When an O atom (bonded to 2 In and 2 Zn; 1.75 Å from the defect) at interstitial H (charge -1; as a hydroxyl; nearest metals Zn at 2.5 Å, In at 2.5 Å, Zn at 2.6 Å, In at 2.7 Å and Zn at 2.7 Å) in amorphous In-Zn oxide (In:Zn = 1:3) is calculated with HSE06 on r2SCAN geometries (remark: such values missed their lab check; a learned potential made the glass; it may ionize in a larger cell; metals trap two of the electrons, and in HSE06 such forms are almost never as stable as charge +1), the ¹⁷O quadrupole coupling constant (C_Q) is 2.36 MHz.

We ran HSE06 on r2SCAN geometries on an O atom (bonded to 1 Ga and 2 Zn; to 2 Ga and 2 Zn without the defect; 2.65 Å from the defect) at an O vacancy (charge +2; the missing O was bonded to 2 Ga and 1 Zn; nearest metals Ga at 1.9 Å, Zn at 2.3 Å, Ga at 2.6 Å, Zn at 3.2 Å and Zn at 3.2 Å) in In-Ga-Zn oxide (amorphous, 1:2:1 metal atomic ratio) (remark: such values missed their lab check; a learned potential made the glass; the sign means little, as η is near 1) and found that its ¹⁷O quadrupole coupling constant (C_Q) is -4.54 MHz.

When an F atom (in F4S, which has no bond to the surface; bonded to S; one of 2 alike) of reacted SF6 (split into F4S (with no bond to the surface) and 2 × F (on Ti)) on NH-terminated TiN(111) (1 ML of NH on the sites of the next N layer) (surface coverage 1.08 nm⁻²) is calculated with PBEsol ΔSCF on r2SCAN+rVV10 geometries (remark: its lab check passed, but had no case like this; an idealized termination; other products may be lower; a charge-transfer final state, so the main line may lie higher), the F 1s binding energy (referenced to the Fermi level, calibrated to one measured line) is 687.49 eV.

When Be segregated at the Σ5 (310)[001] symmetric tilt grain boundary in bcc Mo (most open Mo substitutional site, solute coverage 1/0.78 nm⁻²) is calculated with r²SCAN (remark: this method missed its lab check), the segregation energy ΔE_seg from a bulk Mo substitutional site (negative if bound) is 0.07 eV.

We ran r2SCAN+rVV10 on a surface Ge atom (bonded to 3 Ge, and to Ti of the adsorbate; 0.3 Å below the adsorbate-free surface's top heavy atom) beside the adsorbed product of the step Ti(NMe2)4 → Ti(NMe2)3* + NMe2* on clean Ge(100)-p(2×2) with buckled dimers (surface coverage 0.78 nm⁻²) (remark: the product may have lower forms) and found that its d_min(Ge–Ge) is 2.47 Å, its length of the longest germanium–germanium bond is 2.50 Å and its length of the Ge-Ti bond to the adsorbed species is 2.59 Å.

We ran RPBE at r2SCAN's lattice on a pair made of a Hf-for-Y substitution and an Al-for-Y substitution in cubic yttrium sesquioxide (charge 0, C1 symmetry, local vibrational mode: the highest of 2 found about its light atoms, mainly a stretch of O-Al) (remark: its lab check passed, but had no case like this) and found that its harmonic wavenumber ν̃ is 668 cm^-1.

We ran CCSD(T)//ωB97X-D3(BJ) on the gas-phase electron-impact dissociative ionization GeCl3(OSiH3) + e⁻ → SiH3O⁺ (rearranged) + GeCl3 + 2e⁻ (remark: not checked against measurements) and found that its E_th (thermochemical, 0 K) is 10.68 eV.

When randomly distributed substitutional Sb on Al sites in cubic nickel monoaluminide (space group Pm-3m) (6% of Al sites, equivalent to 2.8 per 100 total lattice sites, no thermal vibrations, isotropic average) is calculated with r2SCAN + Kubo-Greenwood on PBEsol geometries, the residual electrical resistivity is 5.3 uOhm cm and the ratio of residual resistivity ρ_0 to defect content is 1.9 μΩ cm per % of sites.

We ran LAK on r2SCAN geometries on an O atom (bonded to 1 Ga and 2 Zn; to 1 Ga and 3 Zn without the defect; 2.91 Å from the defect) at an O vacancy (charge +2; the missing O was bonded to 1 Ga and 3 Zn; nearest metals Zn at 2.1 Å, Zn at 2.3 Å, Zn at 2.5 Å, Ga at 3.1 Å and Zn at 3.3 Å) in a-GaZnO (Ga:Zn = 1:2) (remark: such values missed their lab check; a learned potential made the glass; includes a lasting rearrangement of the glass) and found that its ¹⁷O quadrupole coupling constant (C_Q) is 4.00 MHz.

We ran LAK on r2SCAN geometries on MgZnO2 (Pmc21) with Al on 6.25% of the Zn sites (1.3×10²¹ cm⁻³) (ordered alloy, periodic array of neutral dopants, at the undoped r2SCAN lattice, no spin-orbit coupling) (remark: not checked against measurements) and found that its rigid-band E_F − E_CBM of the pure host at equal electron concentration is 1.084 eV and its g(E_F) of the undoped host in the rigid-band model at equal electron concentration is 2.3e+21 per eV per cm³.

We ran r2SCAN ΔSCF on HSE06 geometries on an In atom (bonded to 5 O at 2.09 to 2.25 Å; 2.4 Å from the defect's centre; 0.5 Å into the amorphous In3GaZn2O8 from the interface) at an O vacancy with added 2 H (charge +4; 2.1 Å into the amorphous In3GaZn2O8 from the interface) in a stack of amorphous HfO2 on amorphous In3GaZn2O8 (remark: atoms' shifts narrowly missed their lab check; one small model of the interface; includes a wider rearrangement of the stack; the passivant doesn't stay bonded at the defect) and found that its ΔBE(In 3d) vs. the interior mean of defect-free amorphous In3GaZn2O8 is 1.37 eV.

We ran PBEsol on HSE06 geometries on a pair made of a Ti-for-Hf substitution and an Al-for-Zr substitution in ordered Hf0.5Zr0.5O2 (space group Pc) (polar orthorhombic phase, Hf and Zr in alternate (001) planes, charge -2, spin 1/2, about C1 symmetry, nucleus: Ti with 6 O at 2.02 to 2.20 Å, part of the defect and with the most spin) and found that its Voronoi spin population of the atom is 0.791 electrons.